Computed values

According to GLLB-SC, Y₃ScO₆ (R-3) (under 8 GPa) has a calculated min. direct gap of 8.459 eV.